Compound, Symmetry, Theory, Result
Sc6Sb2As3Te, C2/m, HSE12s, density of states within about 0.4 eV of the Fermi energy 0.215 states/eV per atom
Pt₂MnTa, I4/mmm, HISS, density of states within about 0.4 eV of the Fermi energy 0.351 states/eV per atom; spin polarisation near the Fermi level -36.28 %; maximum site-projected spin moment 4.101 Bohr magnetons